Computed values

With r2SCAN, we obtain for Bi2Ca3Ba3SbH3 (R32, No. 155) a harmonic average of the effective mass of holes over crystal directions of 0.845 m_0, a maximum phonon frequency at Γ (simulation cell) of 770.8 1/cm and a BaCaBiH–BaCaSbH mixing energy (P-6m2 endmembers as reference) of 0.452 meV/atom.
With HSE06, we obtain for AlZn2LiSe4 (I-42m, No. 121) a formation energy of -1.1 eV per atom.